DFT results

Within HSE06, the (C_O–Cu_i) defect complex in α-quartz SiO2 (charge +1, spin 1, about C1 symmetry, nucleus: O with 2 Si at 1.61 to 1.62 Å, 2.7 Å from the atom with the most spin) (remark: the ground state is unsure) is found to have an a_iso(¹⁷O) of -11.6 MHz, an A_dip(¹⁷O) (A∥ = A_iso + 2A_dip) of -2.40 MHz, a ¹⁷O CQ of -5.10 MHz, a η_EFG of 0.18, a N↑ − N↓ in the atom's Voronoi cell of 0.035 electrons and a s-projected spin magnetization within the atom's PAW sphere of 0.003 electrons.
Within HSE06, interstitial Al in α-Al2O3 [R-3c] (charge +2, spin 1/2, about C3 symmetry, nucleus: O with 4 Al at 1.77 to 2.11 Å, 1.77 Å from the atom with the most spin, mean of 3 alike) (remark: this charge is never the stable one) is found to have an a_iso(¹⁷O) of -16.3 MHz, an A_dip(¹⁷O) (A∥ = A_iso + 2A_dip) of -2.40 MHz, a ¹⁷O CQ of 2.81 MHz, a η_EFG of 0.43, a N↑ − N↓ in the atom's Voronoi cell of 0.013 electrons and a s-projected spin magnetization within the atom's PAW sphere of 0.002 electrons.
Within PBEsol on HSE06 geometries, the point defect W_i in monoclinic HfO2 [No. 14] (charge +1, spin 1/2, about C1 symmetry, nucleus: O with 4 Hf at 2.13 to 2.35 Å, 2.85 Å from the atom with the most spin) is found to have an a_iso(¹⁷O) of -27.7 MHz, an A_dip(¹⁷O) (A∥ = A_iso + 2A_dip) of -7.06 MHz, a ¹⁷O CQ of 0.56 MHz and a N↑ − N↓ in the atom's Voronoi cell of 0.063 electrons.
The point defect Mn_Ga in monoclinic InGaZnO4 [No. 10] (Ga and Zn ordered in rows, charge 0, spin 2, about Cs symmetry, nucleus: O with 1 Ga at 1.87 Å, 1 Mn at 1.97 Å and 1 Zn at 1.98 Å, 1.97 Å from the atom with the most spin, mean of 2 alike) was studied in HSE06, where its a_iso(¹⁷O) equals -7.18 MHz, its A_dip(¹⁷O) (A∥ = A_iso + 2A_dip) equals -0.47 MHz, its ¹⁷O CQ equals 4.22 MHz, its η_EFG equals 0.50, its N↑ − N↓ in the atom's Voronoi cell equals 0.059 electrons and its s-projected spin magnetization within the atom's PAW sphere equals 0.003 electrons.